DFT results

Crystal & Case & Method & Shortest P-W distance from the solute [Å] & Shortest P-Si distance from the solute [Å] & net atomic charge of the P solute (Bader) [e] & Site volume of the P solute from Voronoi tessellation [Å³] \\
\hline
substitutional P on Si sites at the (103)[010] symmetric tilt grain boundary of C11b-WSi₂ & solute at its minimum-energy site, area per solute 1.00 nm² & r²SCAN & 2.57 & 2.66 & -0.80 & 13.7 \\